Simulation summary

Hf(MeCp)2Me(OMe) adsorbed on bare β-Mo2N(001) (coverage 0.69 per nm², intact) was studied in r2SCAN+rVV10 (remark: partly dissociated, with a bond stretched by over 18%; the surface is metastable, as it has a lower form), where its shortest bond from adsorbate Hf to surface Mo equals 2.91 Å, its shortest bond from adsorbate Hf to surface N equals 2.37 Å and its largest change in Hf-C bond length on adsorption equals 1.754 Å.